{"compound": "Sn₂Cd₃RhLa₃", "space_group": "P-62m", "method": "PBEsol+SOC", "density of electronic states g(E) within roughly 0.2 eV on either side of the Fermi level [states/eV per atom]": 0.491}
{"compound": "manganese(III) sulfide (Mn₂S₃)", "space_group": "R-3c", "system": "(0001) biaxial strain, ε = -1%", "method": "DFT (PBEsol)", "density of electronic states g(E) within roughly 0.2 eV on either side of the Fermi level [states/eV per atom]": 0.532, "maximum spin magnetic moment on a single atom [μ_B]": 2.035, "strain energy per atom [meV/atom]": 1.722, "direction-averaged in-plane stress σip (positive for tension) [GPa]": -1.771}
{"compound": "barium digermanide (BaGe₂)", "space_group": "P6/mmm", "method": "PBEsol+SOC", "density of electronic states g(E) within roughly 0.2 eV on either side of the Fermi level [states/eV per atom]": 0.474, "average Fermi velocity [10⁵ m/s]": 5.340, "energy difference ΔE with respect to the I41/amd phase [meV/atom]": 35.39}
{"compound": "CdPt₂Sc", "space_group": "P4/mmm", "method": "DFT (r2SCAN)", "density of electronic states g(E) within roughly 0.2 eV on either side of the Fermi level [states/eV per atom]": 0.522, "average Fermi velocity [10⁵ m/s]": 4.706, "Voigt-Reuss-Hill Poisson ratio ν_VRH": 0.369, "vL (polycrystal) [km/s]": 4.041, "transverse wave speed cT in a polycrystalline solid [km/s]": 1.839, "θD^el [K]": 239.2}
{"compound": "Ti₂Ta₅W", "space_group": "P-4m2", "method": "DFT (r2SCAN)", "density of electronic states g(E) within roughly 0.2 eV on either side of the Fermi level [states/eV per atom]": 0.904, "VRH shear modulus G [GPa]": 60.25, "E_Hill [GPa]": 164.0, "second-order elastic constant C11 [GPa]": 292.0, "second-order elastic constant C12 [GPa]": 134.8, "second-order elastic constant C13 [GPa]": 156.8}
{"compound": "Al₆Cu₂NiPt", "space_group": "P3m1", "system": "(0001) biaxial strain, ε = -0.5%", "method": "DFT (PBEsol)", "density of electronic states g(E) within roughly 0.2 eV on either side of the Fermi level [states/eV per atom]": 0.196, "strain energy per atom [meV/atom]": 0.709, "direction-averaged in-plane stress σip (positive for tension) [GPa]": -1.438}
{"compound": "TaMo₂TiSi₄", "space_group": "Pmm2", "system": "+2.4% biaxial strain parallel to (100), zero out-of-plane strain", "method": "vdW-DF3-opt1", "remark": "doubtful", "density of electronic states g(E) within roughly 0.2 eV on either side of the Fermi level [states/eV per atom]": 0.474}
{"compound": "PbCdS2", "space_group": "P4/mmm", "method": "BEEF-vdW", "density of electronic states g(E) within roughly 0.2 eV on either side of the Fermi level [states/eV per atom]": 0.133}
{"compound": "MoWSnS₆", "space_group": "P3m1", "method": "TPSS", "density of electronic states g(E) within roughly 0.2 eV on either side of the Fermi level [states/eV per atom]": 0.274}
{"compound": "TiPtGeSi", "space_group": "P4mm", "method": "DFT (r2SCAN)", "density of electronic states g(E) within roughly 0.2 eV on either side of the Fermi level [states/eV per atom]": 0.684, "average Fermi velocity [10⁵ m/s]": 4.181, "VRH shear modulus G [GPa]": 56.27, "E_Hill [GPa]": 150.0, "second-order elastic constant C11 [GPa]": 168.8, "second-order elastic constant C12 [GPa]": 131.3}
{"compound": "Al₂PtLa", "space_group": "P2₁/m", "system": "in the unit cell of LaPtSn₂", "method": "WC", "density of electronic states g(E) within roughly 0.2 eV on either side of the Fermi level [states/eV per atom]": 0.853}
{"compound": "In₄NAs₃", "space_group": "P3m1", "system": "in the unit cell of In₄NP₃", "method": "hybrid DFT (HSE06)", "density of electronic states g(E) within roughly 0.2 eV on either side of the Fermi level [states/eV per atom]": 0.043}